First-principles data

Pd3NiSi4 (Pm), neutral Ni vacancy, 32-atom cell, from the pure elements; rev-vdW-DF2 (remark: doubtful: it includes the strain energy of another functional's geometry); defect formation enthalpy ΔHf 1.75 eV